[PET-MAD-S 1.6 (machine-learned potential)] HfTi3Si8 in C222, neutral Ti vacancy (site 1 of 2), 24-atom cell, from the pure elements: energy of formation = 4.02 eV
[PBEsol] orthorhombic NbTaHfC3 in Imm2, neutral Ta vacancy, 30 atoms per supercell, pure elements as reference: energy of formation = 5.96 eV
[PBE] tetragonal ZnGeP2 in P-4m2, neutral Ge vacancy, 32 atoms per supercell, pure elements as reference (remark: doubtful: it includes the strain energy of another functional's geometry): energy of formation = 3.56 eV
[r2SCAN] trigonal SnGe5 in P3m1, neutral Sn vacancy, supercell size: 24 atoms, chemical potential limit: Ge-rich: energy of formation = 2.69 eV
[PBE] monoclinic Zn4CdMgO6 in Cm, neutral Zn vacancy (site 1 of 4), 36 atoms per supercell, pure elements as reference: energy of formation = 5.21 eV
[MACE-MPA-0 (machine-learned potential)] trigonal Zn2Hg3CdTe6 in P3m1, neutral Te vacancy (site 6 of 6), 36 atoms per supercell, pure elements as reference: energy of formation = 0.98 eV
[LDA] monoclinic Cu7InO4 in P2/m, neutral Cu vacancy (site 2 of 4), 24 atoms per supercell, pure elements as reference (remark: doubtful: it includes the strain energy of another functional's geometry): energy of formation = 0.10 eV
[PBE+SOC] Hg2AsI in R3m, neutral Hg-on-I antisite, 28-atom cell, from the pure elements (remark: doubtful: it includes the strain energy of another functional's geometry): energy of formation = 1.75 eV
[PBEsol] HfZr2CN2 in P-3m1, neutral Zr vacancy, 24-atom cell, from the pure elements: energy of formation = 5.25 eV
[PET-OMAD-S (machine-learned potential)] tetragonal W4Nb in I4/mmm, neutral Nb-on-W antisite defect (next to 4 Nb and 4 W), supercell size: 25 atoms, chemical potential limit: W-rich: energy of formation = 0.13 eV
[PET-OMat-S+D3(BJ) (machine-learned potential)] 2H-WSe2 in P63/mmc, neutral interstitial Se, supercell size: 24 atoms, chemical potential limit: W-rich: energy of formation = 4.34 eV
[PBEsol] tetragonal FeLiP in P4/nmm, neutral P vacancy, 24 atoms per supercell, pure elements as reference (remark: doubtful): energy of formation = 4.08 eV